When a complex of a substitutional C impurity at the O site and a substitutional C impurity at the O site in HfO2 (Pca21) (charge 0, at a 4-fold site of O, C1 symmetry, atom: the other of the defect's two C, with 1 C, 4 Hf and 2 O as neighbours) is calculated with r2SCAN meta-GGA, the on-site force constant (stiffest axis, with all other atoms held) is 44.1 eV/Å², the on-site force constant (middle axis, with all other atoms held) is 22.1 eV/Å² and the on-site force constant (softest axis, with all other atoms held) is 7.37 eV/Å².
We ran r2SCAN meta-GGA on a complex of a substitutional N impurity at the O site and a substitutional Zn impurity at the In site in cubic In2O3 (charge +3, C1 symmetry, atom: the defect's N, with 2 O and 1 Zn as neighbours) and found that its on-site force constant (stiffest axis, with all other atoms held) is 41.8 eV/Å², its on-site force constant (middle axis, with all other atoms held) is 29.8 eV/Å² and its on-site force constant (softest axis, with all other atoms held) is 5.10 eV/Å².
When a complex of a substitutional B impurity at the Ga site and a native Ga interstitial in wurtzite GaN (P63mc) (charge +1, Cs symmetry, atom: the defect's B, with 1 N and 4 Ga as neighbours) is calculated with r2SCAN meta-GGA, the on-site force constant (stiffest axis, with all other atoms held) is 85.1 eV/Å², the on-site force constant (middle axis, with all other atoms held) is 4.59 eV/Å² and the on-site force constant (softest axis, with all other atoms held) is 4.31 eV/Å².
We ran r2SCAN meta-GGA on a complex of a substitutional B impurity at the C site and a substitutional Cl impurity at the C site in 4H-SiC (4H polytype, charge -1, C1 symmetry, atom: the defect's B, with 4 Si as neighbours) and found that its on-site force constant (stiffest axis, with all other atoms held) is 31.3 eV/Å², its on-site force constant (middle axis, with all other atoms held) is 27.3 eV/Å² and its on-site force constant (softest axis, with all other atoms held) is 23.4 eV/Å².
When a complex of a substitutional Na impurity at the Zn site and a substitutional S impurity at the O site in wurtzite ZnO (P63mc) (charge +1, C1 symmetry, atom: the defect's S, with 1 O, 2 Zn and 1 Na as neighbours) is calculated with r2SCAN meta-GGA, the on-site force constant (stiffest axis, with all other atoms held) is 18.4 eV/Å², the on-site force constant (middle axis, with all other atoms held) is 11.2 eV/Å² and the on-site force constant (softest axis, with all other atoms held) is 8.61 eV/Å².
We ran r2SCAN meta-GGA on Y on Zr's site next to interstitial H in ZrSiO4 (I41/amd) (charge 0, C1 symmetry, atom: the defect's H, with 1 O as neighbours) (remark: the structure may be metastable in r2SCAN) and found that its on-site force constant (stiffest axis, with all other atoms held) is 36.3 eV/Å², its on-site force constant (middle axis, with all other atoms held) is 5.43 eV/Å², its on-site force constant (softest axis, with all other atoms held) is 2.01 eV/Å² and its harmonic zero-point energy with H less that with D is 90 meV.
We ran r2SCAN meta-GGA on a complex of a substitutional Ge impurity at the Y site and a substitutional N impurity at the O site in cubic Y2O3 (charge +3, C1 symmetry, atom: the defect's N, with 1 O, 1 Ge and 1 Y as neighbours) and found that its on-site force constant (stiffest axis, with all other atoms held) is 33.1 eV/Å², its on-site force constant (middle axis, with all other atoms held) is 17.4 eV/Å² and its on-site force constant (softest axis, with all other atoms held) is 2.39 eV/Å².
When a complex of a substitutional N impurity at the O site and an interstitial H atom in rhombohedral perovskite LaAlO3 (charge 0, C1 symmetry, atom: the defect's H, with 1 N and 2 La as neighbours) is calculated with r2SCAN meta-GGA, the on-site force constant (stiffest axis, with all other atoms held) is 44.5 eV/Å², the on-site force constant (middle axis, with all other atoms held) is 3.80 eV/Å², the on-site force constant (softest axis, with all other atoms held) is 1.56 eV/Å² and the harmonic zero-point energy with H less that with D is 90 meV.
We ran r2SCAN meta-GGA on C on O's site next to W on Hf's site in HfZrO4 (Pc) (polar orthorhombic phase, Hf and Zr in alternate (001) planes, charge -1, at a 3-fold site of O, C1 symmetry, atom: the defect's C, with 1 W, 2 Zr and 1 O as neighbours) and found that its on-site force constant (stiffest axis, with all other atoms held) is 43.9 eV/Å², its on-site force constant (middle axis, with all other atoms held) is 20.2 eV/Å² and its on-site force constant (softest axis, with all other atoms held) is 5.58 eV/Å².
When Al on B's site next to C on B's site in h-BN (P63/mmc) (at the measured lattice, charge -1, C1 symmetry, atom: the defect's C, with 3 N as neighbours) is calculated with r2SCAN meta-GGA (remark: the defect's name may not fit its relaxed structure), the on-site force constant (stiffest axis, with all other atoms held) is 72.0 eV/Å², the on-site force constant (middle axis, with all other atoms held) is 55.8 eV/Å² and the on-site force constant (softest axis, with all other atoms held) is 18.5 eV/Å².
We ran r2SCAN meta-GGA on a complex of a substitutional N impurity at the O site and a vacancy on the O sublattice in alpha-SnO (charge +1, C1 symmetry, atom: the defect's N, with 4 Sn as neighbours) and found that its on-site force constant (stiffest axis, with all other atoms held) is 15.7 eV/Å², its on-site force constant (middle axis, with all other atoms held) is 9.23 eV/Å² and its on-site force constant (softest axis, with all other atoms held) is 8.95 eV/Å².
We ran r2SCAN meta-GGA on a complex of a substitutional B impurity at the Al site and a vacancy on the Al sublattice in wurtzite AlN (P63mc) (charge -2, C1 symmetry, atom: the defect's B, with 4 N as neighbours) and found that its on-site force constant (stiffest axis, with all other atoms held) is 20.2 eV/Å², its on-site force constant (middle axis, with all other atoms held) is 16.1 eV/Å² and its on-site force constant (softest axis, with all other atoms held) is 12.1 eV/Å².
We ran r2SCAN meta-GGA on C on As's site next to interstitial H in cubic BAs (F-43m) (charge -1, C3v symmetry, atom: the defect's C, with 3 B and 1 H as neighbours) (remark: further local modes may be missing) and found that its on-site force constant (stiffest axis, with all other atoms held) is 23.2 eV/Å², its on-site force constant (middle axis, with all other atoms held) is 23.2 eV/Å² and its on-site force constant (softest axis, with all other atoms held) is 10.0 eV/Å².
When Cu on Ga's site next to S on As's site in zinc-blende GaAs (F-43m) (charge -1, C3v symmetry, atom: the defect's S, with 1 Cu and 3 Ga as neighbours) is calculated with r2SCAN meta-GGA, the on-site force constant (stiffest axis, with all other atoms held) is 8.00 eV/Å², the on-site force constant (middle axis, with all other atoms held) is 7.99 eV/Å² and the on-site force constant (softest axis, with all other atoms held) is 6.91 eV/Å².
When a substitutional Mg impurity at the Zr site in monoclinic ZrO2 (charge 0, C1 symmetry, atom: the defect's Mg, with 7 O as neighbours) is calculated with r2SCAN meta-GGA, the on-site force constant (stiffest axis, with all other atoms held) is 12.9 eV/Å², the on-site force constant (middle axis, with all other atoms held) is 6.45 eV/Å² and the on-site force constant (softest axis, with all other atoms held) is 5.93 eV/Å².
We ran r2SCAN meta-GGA on a complex of a substitutional F impurity at the O site and a substitutional Si impurity at the Ge site in α-quartz GeO2 (P3121) (charge +1, C1 symmetry, atom: the defect's Si, with 1 F and 3 O as neighbours) and found that its on-site force constant (stiffest axis, with all other atoms held) is 49.7 eV/Å², its on-site force constant (middle axis, with all other atoms held) is 47.2 eV/Å² and its on-site force constant (softest axis, with all other atoms held) is 45.7 eV/Å².